At the RPBE on r2SCAN geometries level, Zn_W substitutional defect in amorphous Ru46W28N26 (mean over sites) (remark: not checked against measurements; a learned potential made the glass; only 2 sites gave a value) shows a substitution energy relative to bulk Zn and bulk W of 0.95 eV.

According to rev-vdW-DF2, Sc_Ru in RuAl(110) (Al/Ru-terminated, site depth 2.1 Å) (remark: this method missed its lab check on pure metals) has a substitutional energy of Sc at the Ru site (μ_Sc and μ_Ru from the pure solids) of -0.67 eV and an E_segr from a like site at 4.2 Å depth to this site (negative if exothermic) of -0.94 eV.

According to r2SCAN+rVV10 on rescaled rev-vdW-DF2 geometries, Ni/Si-terminated NiSi(010) with one Ni atom 3.3 Å below the surface replaced by Ge (axes b < a < c) (remark: the same calculation in rev-vdW-DF2 missed its lab check on pure metals) has an E_sub (Ge from Ge(s), Ni to FM Ni(s)) of 3.21 eV and an E_segr from a like site at 5.0 Å depth to this site (negative if exothermic) of -0.11 eV.

According to DFT (r2SCAN), Ta_Ru substitutional defect in amorphous Ru70Ta30 (mean over sites) (remark: not checked against measurements; a learned potential made the glass) has a substitution energy relative to bulk Ta and bulk Ru of -0.05 eV.

According to rev-vdW-DF2, In substituted for a single top-layer Ti atom at the Si/Ti-terminated (131) face of C54-structured TiSi2 (axes a < b < c) (remark: this method missed its lab check on pure metals) has a ΔE_sub (In from InH3(g) − 3/2 H2(g), Ti to Ti(s)) of -1.09 eV and an E_segr from a like site at 4.6 Å depth to this site (negative if exothermic) of -2.77 eV.

According to r2SCAN+rVV10 on rescaled rev-vdW-DF2 geometries, substitutional Pt at a site 2.3 Å below the Ru(10-11) surface (remark: the same calculation in rev-vdW-DF2 missed its lab check on pure metals) has a substitutional energy of Pt at the Ru site (μ_Pt and μ_Ru from the pure solids) of 0.29 eV and an E_segr from a like site at 4.4 Å depth to this site (negative if exothermic) of 0.33 eV.

At the BEEF-vdW on rescaled rev-vdW-DF2 geometries level, Nb in place of one Rh atom in the top plane of the Rh(100) surface (remark: the same calculation in rev-vdW-DF2 missed its lab check on pure metals) shows a substitutional energy of Nb at the Rh site (μ_Nb and μ_Rh from the pure solids) of -1.23 eV and an E_segr from a like site at 3.7 Å depth to this site (negative if exothermic) of 0.43 eV.

According to rev-vdW-DF2, Si in place of one Ti atom 0.2 Å below the TiN(100) surface (remark: this method missed its lab check on pure metals) has a substitutional energy of Si at the Ti site (μ_Si and μ_Ti from the pure solids) of 3.57 eV.

At the r2SCAN+rVV10 on rescaled rev-vdW-DF2 geometries level, Ge in place of one Co atom 1.9 Å below the Co/Si-terminated CoSi2(110) surface (remark: the same calculation in rev-vdW-DF2 missed its lab check on pure metals; metastable, as a structure with a displaced host atom lies lower) shows an E_sub (Ge from Ge(s), Co to FM Co(s)) of 2.21 eV and an E_segr from a like site at 3.8 Å depth to this site (negative if exothermic) of -0.16 eV.

According to DFT (r2SCAN), K at an Ti site in a-Ru₅₀Ti₅₀ (mean of the per-site values) (remark: not checked against measurements; a learned potential made the glass; only 1 site gave a value) has a substitution energy relative to bulk K and bulk Ti of 5.57 eV.

At the RPBE on rescaled rev-vdW-DF2 geometries level, Pt_Ti in TiSi(210) (Si/Ti-terminated, site depth 0.4 Å) (axes b < c < a) (remark: the same calculation in rev-vdW-DF2 missed its lab check on pure metals) shows a substitutional energy of Pt at the Ti site (μ_Pt and μ_Ti from the pure solids) of -0.08 eV and an E_segr from a like site at 5.1 Å depth to this site (negative if exothermic) of -1.71 eV.

At the BEEF-vdW on rescaled rev-vdW-DF2 geometries level, the Mo3Si(110) slab with one Pd atom substituted at the Mo site 2.4 Å below its Si-terminated surface (remark: the same calculation in rev-vdW-DF2 missed its lab check on pure metals) shows a substitutional energy of Pd at the Mo site (μ_Pd and μ_Mo from the pure solids) of 0.98 eV and an E_segr from a like site at 4.1 Å depth to this site (negative if exothermic) of -0.36 eV.